Computed values

At the vdW-DF2 level, AlMe2Cl adsorbed on bare Re(0001) (coverage 0.95 per nm², intact) (remark: at best metastable, as a reacted form is lower in r2SCAN+rVV10) shows a shortest Cl_ads–Re_surf bond distance of 2.69 angstrom.